1. HfZr3O8 [Pmmm]: optB88-vdW (remark: doubtful) hole mass (harmonic mean over directions) 0.717 m_e
2. Ga5AlP3As3 [Pmm2], +1% uniaxial strain along [001]: PBEsol hole mass (harmonic mean over directions) 0.168 m_e, energy relative to the unstrained cell 0.529 meV/atom, uniaxial stress, positive in tension 0.875 GPa